Computed values

Task: estimate the DFT (r2SCAN) result for Bi substituting for Si (site 4 of 4) in Ti3PdSi4 (Pm) (12.5% Bi).
Answer: density of states within about 0.4 eV of the Fermi level 0.548 states/eV per atom

Q: What does DFT (PBE) give for orthorhombic HfNb2WO8 (Pmmm)?
A: The density of states within about 0.4 eV of the Fermi level is 0.477 states/eV per atom.

Task: estimate the RPBE result for Cr3Si-type Ti3Hg.
Answer: density of states within about 0.4 eV of the Fermi level 1.107 states/eV per atom

Task: estimate the PBE+D3(BJ) result for a Sn_{In} center (site 2 of 2) in hexagonal In (P63/mmc) (Sn doping level: 2.78%).
Answer: density of states within about 0.4 eV of the Fermi level 0.470 states/eV per atom